Simulation summary

substitutionally As-doped HfS2 (P-3m1, 1.04% of S sites, 3.1×10²⁰ cm⁻³), bulk layered material, ordered neutral dopants, lattice constants fixed at pristine r2SCAN+rVV10 values, SOC neglected by LAK on r2SCAN+rVV10 geometries (remark: not checked against measurements) => relative valence-band velocity after folding correction, at a hole filling of one per dopant 0.93, percentage of spectral weight left in the unfolded valence band at the level reached if each dopant contributed one hole 80 %, atom-projected As fraction of the valence band at E_F for a hole density equal to the dopant density 6.2 %, percentage of valence-band character on the replaced atom in the pristine host at the Fermi energy set by one hole per dopant 1.0 %
amorphous Ga-Zn oxide (Ga:Zn = 1:2), Zn atom (bonded to 4 O; 3.91 Å from the defect) at an O vacancy holding one H (charge -1; as H on metal; the missing O was bonded to 1 Ga and 2 Zn; nearest metals Zn at 1.4 Å, Ga at 1.6 Å, Zn at 2.3 Å, Zn at 3.2 Å and Zn at 3.3 Å) by DFT-r2SCAN (remark: not checked against measurements; a learned potential made the glass; metals trap two of the electrons, and in HSE06 such forms are almost never as stable as charge +1; without the cell's charged background, about 0.2 eV higher per unit of positive charge; with the core hole its sign may differ) => initial-state Zn 1s core-level binding energy shift relative to the Zn average in the defect-free film -0.15 eV, ΔE_B(Zn 1s, initial state) with respect to the same site in the defect-free cell 0.01 eV
a parallel bilayer of CdBr2 in AbC BcA stacking, sites lettered from the bottom, anions in capitals by rev-vdW-DF2 with spin-orbit coupling (remark: not checked against measurements) => zone-center VBM energy with the top-side vacuum level set to zero -7.152 eV, wavefunction weight on layer 1 from the bottom at the valence band edge E_v 50 %, wavefunction weight on layer 2 from the bottom at the valence band edge E_v 50 %, conduction band minimum at Γ relative to the top vacuum level -4.400 eV, fraction of the CBM probability density in layer 1 from the bottom 50 %, fraction of the CBM probability density in layer 2 from the bottom 50 %
AuCu3-type YSn3 (Pm-3m) by PBEsol + Boltzmann transport (remark: the same calculation in r2SCAN missed its lab check; the phonons aren't converged) => phonon contribution to the electrical resistivity at 295 K 21.3 μΩ·cm, phonon contribution to the electrical resistivity at 373 K 27.0 μΩ·cm
β-Si3N4 (0001) surface holding 6.0 F atoms and 6.0 NH species per nm², C atom (bonded to 3 H and C; 1.6 Å above the adsorbate-free surface's top heavy atom) of intact adsorbed AlEt3, adsorbate coverage of 0.67 per nm² by HSE06 ΔSCF on r2SCAN+rVV10 geometries (remark: not checked against measurements; at best metastable, as a reacted form is lower) => C 1s core-level shift with respect to C bound to 3 H and one C in gas-phase triethylaluminum -0.98 eV
Re atom dissolved interstitially in amorphous Ni55W45, relaxation started from the biggest holes in the network, averaged over sites by PBEsol on r2SCAN geometries (remark: not checked against measurements; a learned potential made the glass) => dissolution energy relative to bulk Re 0.22 eV
GaP, substitutional selenium on the phosphorus site, most favourable atomic arrangement for each defect charge by DFT-r2SCAN (remark: not checked against measurements) => diagonal component of the isotropic elastic dipole tensor, P_11 = P_22 = P_33 (charge state +1, E_F at VBM, positive for lattice expansion) 4.3 eV
cubic Mo3Si (Pm-3n, no. 223), Be impurity, Δμ_i ≤ 0 and vacancy E_f ≥ 0 as the only bounds on the rich limits, no limits from other compounds by DFT-r2SCAN (remark: this method missed its lab check; this route is in doubt) => equilibrium activation energy for diffusion by the Mo vacancy mechanism, relative to its most stable site (Mo-rich limit) 5.59 eV, equilibrium activation energy Q for diffusion via Mo vacancies in the Si-rich limit, measured from its lowest-energy site 3.39 eV